At the HSE level, TiRh$_5$ (Cmmm, #65) (at a pressure of 5 GPa) shows a frequency of the lowest Γ-point optical mode (negative values denote imaginary frequencies) of 139.9 cm⁻¹.